Calculated properties

clean (110) surface of AlAs, reaction Mg (adatom) + Al (top layer) → Mg (top layer) + Al (adatom) (incorporation of an adatom), 1.36 nm² supercell by RPBE//r²SCAN+rVV10 (remark: not checked against measurements) -> incorporation energy (negative if favourable) -0.22 eV